r2SCAN molecular dynamics gives the recoil ejection of GaCl from the surface of initially bare GaAs(110), then modified (added Cl: 3.0 per nm²) (kick along the outward normal to the group GaCl as a whole with ligands that it shared with its neighbours, which has 3 Ga-As and 1 Cl-Ga bonds to the surface and whose Ga lies 1.91 Å below the highest atom, 1.35 nm² cell at 0 K) (remark: not checked against measurements) an est. post-escape outward K.E. of GaCl (recoil energy 5.882 eV) of 0.08 eV, an est. post-escape outward K.E. of GaCl (recoil energy 6.205 eV) of 0.31 eV and an est. post-escape outward K.E. of GaCl (recoil energy 7.131 eV) of 1.37 eV.